| Compound | Symmetry | Case | Method | Density of electronic states g(E) within roughly 0.2 eV on either side of the Fermi level [states/eV per atom] | Mean magnitude of the group velocity on the Fermi surface [10⁵ m/s] |
|---|---|---|---|---|---|
| CdSnS2 | R3m, no. 160 | fixed CdZnS2 cell | PBEsol | 0.438 | 4.673 |